Calculated properties

| Compound | System | Method | Remark | Result |
|---|---|---|---|---|
| gaseous ZnMe2(PH3) | name: dimethyl(phosphine)zinc | ωB97M-V//ωB97X-D3(BJ) | not checked against measurements | vertical ionization potential 9.05 eV; adiabatic ionisation energy 8.04 eV |
| gaseous RhMe(CO) | name: carbonyl(methyl)rhodium | B2GP-PLYP-D3(BJ)//ωB97X-D3(BJ) | not checked against measurements | vertical ionization potential 8.07 eV; adiabatic ionisation energy 8.03 eV; electron affinity at the fixed neutral geometry 0.37 eV; adiabatic electron affinity Eea 1.44 eV; anion vertical detachment energy 2.43 eV |
| gaseous SiH(vinyl) | name: hydrido(vinyl)silicon | ωB97M-V//ωB97X-D3(BJ) | not checked against measurements | vertical ionization potential 8.66 eV; adiabatic ionisation energy 8.23 eV; electron affinity at the fixed neutral geometry 0.78 eV; adiabatic electron affinity Eea 0.89 eV; anion vertical detachment energy 0.92 eV |
| gaseous SnF(OH) | name: fluoro(hydroxo)tin | B2GP-PLYP-D3(BJ)//ωB97X-D3(BJ) | not checked against measurements | vertical ionization potential 10.72 eV; adiabatic ionisation energy 10.29 eV; electron affinity at the fixed neutral geometry 0.54 eV; adiabatic electron affinity Eea 0.73 eV; anion vertical detachment energy 0.84 eV |
| gaseous TiH3(SH) | name: trihydrido(sulfanyl)titanium | B2GP-PLYP-D3(BJ)//ωB97X-D3(BJ) | not checked against measurements | vertical ionization potential 10.52 eV; IP_ad (cation rearranges during geometry optimization) 7.56 eV; electron affinity at the fixed neutral geometry 1.33 eV; adiabatic electron affinity Eea 1.80 eV; anion vertical detachment energy 2.03 eV |
| gaseous Zr(SH) | name: (sulfanyl)zirconium | r2SCAN-D4//ωB97X-D3(BJ) | not checked against measurements; a ground state's spin is unsure; the neutral has a lower form | vertical ionization potential 6.58 eV; adiabatic ionisation energy 6.47 eV; electron affinity at the fixed neutral geometry 0.81 eV; adiabatic electron affinity (anion optimises to a rearranged structure) 2.55 eV |
| gaseous Ga(tBu)2 | name: bis(tert-butyl)gallium | B2GP-PLYP-D3(BJ)//ωB97X-D3(BJ) | not checked against measurements | vertical ionization potential 6.33 eV; adiabatic ionisation energy 5.51 eV; electron affinity at the fixed neutral geometry 0.72 eV; adiabatic electron affinity Eea 1.13 eV; anion vertical detachment energy 1.41 eV |
| gaseous W(C6H6)(CO)3 | name: (benzene)tricarbonyltungsten | B2GP-PLYP-D3(BJ)//ωB97X-D3(BJ) | not checked against measurements | vertical ionization potential 7.55 eV; adiabatic ionisation energy 7.43 eV; adiabatic electron affinity Eea 0.37 eV; anion vertical detachment energy 0.94 eV |
| gaseous SiMe2(OH) | name: hydroxodimethylsilicon | B2GP-PLYP-D3(BJ)//ωB97X-D3(BJ) | not checked against measurements | vertical ionization potential 7.34 eV; adiabatic ionisation energy 6.12 eV; electron affinity at the fixed neutral geometry 0.24 eV; adiabatic electron affinity Eea 0.84 eV; anion vertical detachment energy 1.42 eV |
| gaseous Y(OMe)2 | name: dimethoxoyttrium | r2SCAN-D4//ωB97X-D3(BJ) | not checked against measurements | vertical ionization potential 5.49 eV; adiabatic ionisation energy 5.41 eV; electron affinity at the fixed neutral geometry 0.56 eV; adiabatic electron affinity Eea 0.62 eV; anion vertical detachment energy 0.63 eV |
| gaseous SiF3(Me-amd) | name: (N,N'-dimethylacetamidinato)trifluorosilane | PBE0-D3(BJ)//ωB97X-D3(BJ) | not checked against measurements | vertical ionization potential 8.74 eV; adiabatic ionisation energy 8.36 eV |
| gaseous InMe(tBu) | name: (tert-butyl)(methyl)indium | PBE0-D3(BJ)//ωB97X-D3(BJ) | not checked against measurements | vertical ionization potential 6.52 eV; adiabatic ionisation energy 5.64 eV; electron affinity at the fixed neutral geometry 0.89 eV; adiabatic electron affinity Eea 1.27 eV; anion vertical detachment energy 1.45 eV |
| gaseous TiCl(NMe2) | name: chloro(dimethylamido)titanium | CCSD(T)//ωB97X-D3(BJ) | not checked against measurements | vertical ionization potential 6.83 eV; adiabatic ionisation energy 6.66 eV |
| gaseous Se(tBu)Cl | name: (tert-butyl)chloroselenium | PBE0-D3(BJ)//ωB97X-D3(BJ) | not checked against measurements | vertical ionization potential 8.38 eV; adiabatic ionisation energy 8.26 eV; adiabatic electron affinity Eea 1.44 eV; anion vertical detachment energy 2.88 eV |
| gaseous NbMe5 | name: pentamethylniobium | PBE0-D3(BJ)//ωB97X-D3(BJ) | not checked against measurements | vertical ionization potential 8.73 eV; adiabatic ionisation energy 7.71 eV; electron affinity at the fixed neutral geometry 0.52 eV; adiabatic electron affinity Eea 0.82 eV; anion vertical detachment energy 1.09 eV |
| gaseous Nb(NMe2)2 | name: bis(dimethylamido)niobium | B2GP-PLYP-D3(BJ)//ωB97X-D3(BJ) | not checked against measurements | vertical ionization potential 5.83 eV; adiabatic ionisation energy 5.49 eV |
| gaseous PdCpF | name: (cyclopentadienyl)fluoropalladium | PBE0-D3(BJ)//ωB97X-D3(BJ) | not checked against measurements; a ground state's spin is unsure | vertical ionization potential 8.19 eV; adiabatic ionisation energy 7.83 eV; electron affinity at the fixed neutral geometry 1.56 eV; adiabatic electron affinity Eea 2.02 eV |
| gaseous Se(vinyl)Cl | name: chloro(vinyl)selenium | PBE0-D3(BJ)//ωB97X-D3(BJ) | not checked against measurements | vertical ionization potential 8.53 eV; adiabatic ionisation energy 8.44 eV; electron affinity at the fixed neutral geometry 0.36 eV; adiabatic electron affinity Eea 1.68 eV; anion vertical detachment energy 3.04 eV |
| gaseous WOCl4(SMe2) | name: tetrachloro(dimethyl sulfide)oxotungsten | r2SCAN-D4//ωB97X-D3(BJ) | not checked against measurements | vertical ionization potential 9.34 eV; electron affinity at the fixed neutral geometry 2.80 eV; adiabatic electron affinity Eea 3.07 eV; anion vertical detachment energy 3.22 eV |
| gaseous Si(NMe2)3 | name: tris(dimethylamido)silicon | r2SCAN-D4//ωB97X-D3(BJ) | not checked against measurements | vertical ionization potential 6.00 eV; adiabatic ionisation energy 5.02 eV; electron affinity at the fixed neutral geometry -0.05 eV; adiabatic electron affinity Eea 0.87 eV; anion vertical detachment energy 1.59 eV |
| gaseous RuI3 | name: ruthenium triiodide | PBE0-D3(BJ)//ωB97X-D3(BJ) | not checked against measurements | vertical ionization potential 8.30 eV; adiabatic electron affinity Eea 3.64 eV |
| gaseous Hf(OiPr)3 | name: triisopropoxohafnium | PBE0-D3(BJ)//ωB97X-D3(BJ) | not checked against measurements | vertical ionization potential 6.05 eV; adiabatic ionisation energy 5.67 eV; electron affinity at the fixed neutral geometry 0.22 eV; adiabatic electron affinity Eea 0.27 eV; anion vertical detachment energy 0.33 eV |
| gaseous RuI(CO)2 | name: dicarbonyliodoruthenium | CCSD(T)//ωB97X-D3(BJ) | not checked against measurements | vertical ionization potential 8.81 eV; adiabatic ionisation energy 8.30 eV; adiabatic electron affinity Eea 2.98 eV |
| gaseous YH2 | name: yttrium dihydride | r2SCAN-D4//ωB97X-D3(BJ) | not checked against measurements | vertical ionization potential 6.29 eV; adiabatic ionisation energy 6.23 eV; electron affinity at the fixed neutral geometry 0.81 eV; adiabatic electron affinity Eea 0.87 eV; anion vertical detachment energy 0.88 eV |